DFT results

Within HSE06, In on Hf's site near the interface of amorphous HfO2 on amorphous InGaZnO4 (2.1 Å into the amorphous HfO2 from interface 1, at a site bonded to 7 O) (remark: one site in one model; a metastable level; involves a charge at which the stack's own anions bond to each other; this method missed its lab check; includes rebonding) is found to have a mass-weighted structural difference between the equilibrium geometries in charge states +1 and 0 of 14.5 amu^½ Å.
Within HSE06 ΔSCF on r²SCAN+rVV10 geometries, an O atom (bonded to H and C, and to Al of the surface; donating an H bond to O) of intact adsorbed MeOH on bare α-Al2O3(1-102) (coverage 0.82 per nm²) (remark: not checked against measurements) is found to have a ΔBE(O 1s) vs. O bonded to H and C in MeOH(g) of -0.43 eV.
Within ωB97M-V/C-PCM//B3LYP-D4, Si–O bond cleavage in SiH(CH$_{3}$)$_{2}$-OSiH$_{3}$ (silylated oxide or low-k film cluster model) by OH⁻ in aqueous solution (associative attack at 1 molar etchant, with 3 more water molecules included explicitly) (remark: this method missed its lab check; the change with temperature is unreliable) is found to have a decadic logarithm of the Eyring–Polanyi rate per bond in s⁻¹ at 80 °C with etchant at 1 mol dm⁻³ of 3.4.
Within HSE06 on r²SCAN geometries, the recoil ejection of SO2 from the surface of monolayer of MoS2, then modified (S replaced by 2 O: 5.7 per nm²) (SO$_{2}$ launched as a whole along the outward normal, its S having 2 bonds to surface O and lying 0.71 Å below the outermost atom, 1.40 nm² surface cell, T = 0 K) (remark: not checked against measurements) is found to have an unrelaxed binding energy of SO$_{2}$ (cost of removal as a neutral unit, all atoms fixed) of 4.49 eV.
solid AlBi(tBu)3(Et)3 (molecular crystal in the P21/c structure, primitive cell of 4 formula units) was studied in PBE0-D4//rev-vdW-DF2 (remark: the same calculation in rev-vdW-DF2 missed its lab check on differences between like compounds), where its sublimation energy excluding zero-point and thermal contributions equals 104.3 kJ mol⁻¹, its sublimation enthalpy at 298 K from the static energy with a −2RT correction equals 99.3 kJ mol⁻¹ and its D4 contribution to ΔE$_{sub}$ (static) equals 119.3 kJ mol⁻¹.
Within HSE06 on r²SCAN geometries, an extra Co atom in phosphosilicate glass with one P to eight Si (charge q = +2, E$_{F}$ − E$_{VBM}$ = E$_{g}$/2, mean of the per-cell minimum-energy sites) (remark: not checked against measurements; the glass is a bond-switching model) is found to have a solution energy referenced to the isolated Co atom of -1.87 eV.
lanthanum and phosphorus co-doped HfO$_{2}$, monoclinic P21/c polymorph, 3.12% and 3.12% of cation sites respectively (relaxed lattice parameters and positions (zero stress), one Hf$_{30}$LaPO$_{64}$ SQS, no configurational averaging) was studied in HSE06 on r²SCAN+rVV10 geometries (remark: not checked against measurements), where its energy relative to the polar orthorhombic Pca2_1 phase equals -60.4 meV per formula unit.
the gas-phase reaction Zn(C2H5)2 → ZnH(C2H5) + C2H4 was studied in ωB97M(2)//PBE0-D3(BJ) (remark: the same calculation in ωB97M-V missed its lab check on main-group barriers), where its ΔH‡(298 K), single step equals 189.8 kJ mol⁻¹.
an intact Si–O bond near the interface between SiO$_{2}$ and Si(001) (0.7 Å into the amorphous SiO2 from interface 1, total charge 0, reaction: among the atoms of Si-O + HF, a step that breaks F-H and forms Si-F and O-H) was studied in RPBE (remark: one path at one site in one model; a more direct path may be much lower; the reactants have a lower arrangement; not checked against measurements), where its E$_{TS}$ − E$_{IS}$ equals 0.86 eV.
boundary diffusion of Al along the Σ13 (510)[001] symmetric tilt GB in body-centered cubic Mo was studied in PBEsol (remark: the same calculation in r2SCAN missed its lab check; may depend on the cell's width), where its activation energy in the easiest direction minus the bulk value equals -1.67 eV and its activation energy in the easiest direction minus the bulk value, plus the segregation energy equals -1.93 eV.
the reaction Co(iPr-amd)2* → Co(CH3CH(CH2)NC(CH3)NCH(CH3)CH3)(iPr-amd)* + H* on Co/Si-terminated CoSi(100) precovered with 5.1 Cl per nm² (1.56 nm² cell, iPr-amd: N,N'-diisopropylacetamidinate) was studied in RPBE//rev-vdW-DF2 (remark: the surface itself rearranges; the layer rearranges into a higher form than its reference, and a lower one may exist; the clean surface was searched harder than the layer; may be bound too weakly, as this method favours another spin; it binds differently on the clean surface), where its transition-state destabilisation relative to the clean surface, both energies referenced to the gas (positive = less stable) equals 5.25 eV.
Within r²SCAN on HSE06 geometries, a Ta substitutional on Ti in rutile titania in #136 (charge 0, spin 1/2, about C2v symmetry, nucleus: O with 3 Ti at 1.86 to 2.03 Å, 2.03 Å from the atom with the most spin, mean of 2 alike, the higher in isotropic coupling's size of 2 such) (remark: the defect's images may have set the spin's place; in a test radical the isotropic part was over 25% off the all-electron value) is found to have a ¹⁷O A$_{iso}$ of 3.81 MHz and an axial component of the ¹⁷O hyperfine tensor, (A∥ − A$_{iso}$)/2 of -1.92 MHz.
An O atom (of a hydroxyl; neighbours Zn at 1.94 Å (which has 4 O), Zn at 1.99 Å (5 O), Zn at 2.07 Å (5 O); H at 0.991 Å; 0.99 Å from the defect) at interstitial H (charge +1; as a hydroxyl; nearest metals Zn at 2.3 Å, Zn at 2.4 Å, Zn at 2.5 Å, Ga at 2.8 Å and Zn at 2.8 Å) in amorphous In-Ga-Zn oxide (In:Ga:Zn = 1:3:6) (1 eV broadening, energy scale calibrated to ZnO's measured peak) was studied in r²SCAN with half a core hole (remark: not checked against measurements; a learned potential made the glass), where its absolute height of the 1st of 4 peaks in the oxygen K-edge absorption spectrum equals 1.13 Mb, its absolute height of the 2nd of 4 peaks in the oxygen K-edge absorption spectrum equals 1.26 Mb, its O K-edge XANES peak cross-section (peak 3 of 4) equals 1.00 Mb and its peak absorption cross section σ$_{peak}$ at the oxygen K edge (4th peak out of 4) equals 0.53 Mb.
An O atom (bonded to 1 In, 1 Ga and 1 Zn; 2.85 Å from the defect) at interstitial H (charge -1; as H on metal; nearest metals In at 1.8 Å, In at 2.3 Å, Ga at 2.4 Å, Ga at 2.7 Å and Ga at 3.1 Å) in amorphous In-Ga-Zn oxide (In:Ga:Zn = 1:3:2) was studied in HSE06 on r²SCAN geometries (remark: such values missed their lab check; a learned potential made the glass; usually not the lowest form at this charge; includes a lasting rearrangement of the glass), where its C_Q(¹⁷O) equals 4.22 MHz.
the breaking of the Hf-O bond in a cluster model of HfO$_{2}$, Hf(OH)$_{3}$-OHf(OH)$_{3}$, on reaction with H$_{3}$PO$_{4}$ in the aqueous phase (1 further explicit water, [etchant] = 1 M, path with the metal binding the incoming group first) was studied in ωB97M-V/SMD//B3LYP-D4 (remark: this method missed its lab check; the metal has fewer neighbors than in many solids, so may react far more easily than its film; the metal may hold too few waters; ωB97M-V's barriers on metals are below measured ones; forms with a further bridge, which can be much lower, were left out), where its ΔG‡(25 °C, largest rise from reactants or any earlier minimum, incl. off-path) equals 59.7 kJ mol⁻¹ and its decadic logarithm of the Eyring–Polanyi rate per bond in s⁻¹ at 25 °C with etchant at 1 mol dm⁻³ equals 2.3.
Within HSE06, a complex of a Li substitutional on Zn and an interstitial F atom in IGZO in #10 (ordered cations, spin moment of 4 μB in the +2 charge state and 3 μB in the +1 charge state) (remark: the same atoms are lower as another defect; the carrier changes its orbital on the way; from an extrapolated curve; such barriers missed their lab check, and real ones can be far lower) is found to have a classical activation energy for electron capture at charge +2, from the CC diagram of 0.44 eV, a Marcus electron-capture barrier, q = +2 of 0.87 eV and a Marcus hole-capture barrier, q = +1 of 0.21 eV.